Calculated properties

An O atom (neighbours Zn at 1.99 Å (which has 4 O), In at 2.10 Å (5 O), In at 2.20 Å (5 O), In at 2.38 Å (5 O); 3.97 Å from the defect) at an O vacancy (charge +2; the missing O was bonded to 4 In; nearest metals In at 2.2 Å, In at 2.2 Å, In at 2.4 Å, In at 2.4 Å and In at 3.0 Å) in amorphous In-Zn-O with In:Zn = 5:1 was studied in HSE06 on r²SCAN geometries (remark: such values missed their lab check; a learned potential made the glass), where its quadrupole coupling C_Q of ¹⁷O equals -1.86 MHz and its field-gradient asymmetry η equals 0.07.